Simulation summary

At the r2SCAN meta-GGA level, nickel platinum titanium silicide (Ni₃PtTiSi₃) (Cmm2, #35) (remark: doubtful: the cell and its end members may not have kept one structure) shows an energy of mixing ΔE_mix (reference states: Ni₄TiSi₃ and Pt₄TiSi₃, both in space group Cmm2) of 53.86 meV atom⁻¹.

According to PET-OMat-S (machine-learned potential), nickel platinum titanium silicide (NiPt₃TiSi₃) (Cmm2, #35) (remark: doubtful: the cell and its end members may not have kept one structure) has an energy of mixing ΔE_mix (reference states: Ni₄TiSi₃ and Pt₄TiSi₃, both in space group Cmm2) of -1.449 meV atom⁻¹.